Simulation summary

compound, symmetry, functional, result
Pu3NpK3Se8, "R-3m, rhombohedral", r²SCAN+rVV10, magnetization M 1.20 μ_B/atom
Y3Rh2Si3, Cmcm, r2SCAN, Y 4d projected DOS at the Fermi level (states/eV per Y atom) 0.51; Rh 4d projected DOS at the Fermi level (states/eV per Rh atom) 0.57; Si 3p projected DOS at the Fermi level (states/eV per Si atom) 0.29
Na3PuO4(OH)2, Fdd2, r²SCAN+U, Js 0.078 T
PuBaS3, "Pnma, orthorhombic", r²SCAN+rVV10, mh* along a 1.2 m0; hole mass parallel to the c-axis 1.7 m0; hole effective mass along the b axis 4.2 m0